Computed values

formula	symmetry	system	method	remark	result
zinc-blende cadmium sulfide	F-43m, cubic	iron at an interstitial site, growth conditions chosen to minimise the dopant's formation energy, Fe chemical potential 0 eV referenced to the element	r2SCAN with HSE06 band edges	a lower state may be missing; an unsure finite-size correction; not checked against measurements	formation energy in the +3 charge state with the Fermi level at the valence band maximum -1.56 eV
alpha-germanium selenide	Pnma, orthorhombic	niobium on the germanium site, growth conditions chosen to minimise the dopant's formation energy, chemical potentials of -2.13 eV (Nb) and 0 eV (Ge) referenced to the elements	r2SCAN+rVV10 with HSE06 band edges	the defect may not keep this charge in a larger cell; not checked against measurements	formation energy in the -3 charge state with the Fermi level at the valence band maximum 6.38 eV
inverse spinel zinc orthostannate	P4_122, tetragonal	sodium on the zinc site, at the 4a Wyckoff position, CN = 6 (O), d_avg = 2.12 Å, growth conditions most favourable for incorporation, Δμ(Na) = -2.42 eV, Δμ(Zn) = -2.18 eV, zero = pure element	r2SCAN with HSE06 band edges	not checked against measurements	formation energy in the +1 charge state with the Fermi level at the valence band maximum 2.24 eV; formation energy in the -1 charge state with the Fermi level at the valence band maximum 3.01 eV; formation energy with the Fermi level at midgap 1.37 eV
monoclinic arsenic triselenide	-	tellurium on the selenium site, at the 4e position coordinated by 2 As atoms, mean bond length 2.45 Å, optimal growth conditions for incorporation, with Te and Se chemical potentials of -0.01 and -0.23 eV referenced to the pure elements	r2SCAN+rVV10 with HSE06 band edges	the defect may not keep this charge in a larger cell; not checked against measurements	formation energy in the +1 charge state with the Fermi level at the valence band maximum 0.14 eV; formation energy in the -1 charge state with the Fermi level at the valence band maximum 2.17 eV; formation energy in the -2 charge state with the Fermi level at the valence band maximum 4.39 eV
yttrium aluminum garnet (YAG)	-	tantalum at an interstitial site, each chemical potential set to the energy per atom of the pure element	HSE	a lower state may be missing; a hybrid suits this metal reservoir poorly; not checked against measurements	formation energy in the 0 charge state with the Fermi level at the valence band maximum 10.46 eV
rhombohedral antimony telluride	-	cobalt at an interstitial site, growth conditions chosen to minimise the dopant's formation energy, Co chemical potential -0.37 eV referenced to the element	r2SCAN+rVV10 with HSE06 band edges	an unsure finite-size correction; a lower state may be missing; not checked against measurements	formation energy in the +3 charge state with the Fermi level at the valence band maximum 2.14 eV; formation energy in the +2 charge state with the Fermi level at the valence band maximum 1.43 eV; formation energy in the +1 charge state with the Fermi level at the valence band maximum 1.28 eV; formation energy with the Fermi level at midgap 1.50 eV
ZB indium phosphide	-	nitrogen at an interstitial site, growth conditions chosen to minimise the dopant's formation energy, N chemical potential -1.03 eV referenced to the element	r2SCAN+rVV10 with HSE06 band edges	a lower state may be missing; not checked against measurements	formation energy in the +2 charge state with the Fermi level at the valence band maximum 2.93 eV; formation energy in the -1 charge state with the Fermi level at the valence band maximum 4.99 eV
rock-salt lead selenide	-	molybdenum at an interstitial site, growth conditions chosen to minimise the dopant's formation energy, Mo chemical potential 0 eV referenced to the element	r2SCAN+rVV10 with HSE06 band edges	a lower state may be missing; not checked against measurements	formation energy in the +6 charge state with the Fermi level at the valence band maximum 2.02 eV; formation energy in the +5 charge state with the Fermi level at the valence band maximum 1.65 eV; formation energy in the +4 charge state with the Fermi level at the valence band maximum 1.41 eV; formation energy in the +3 charge state with the Fermi level at the valence band maximum 1.76 eV; formation energy in the +2 charge state with the Fermi level at the valence band maximum 2.22 eV; formation energy with the Fermi level at midgap 2.84 eV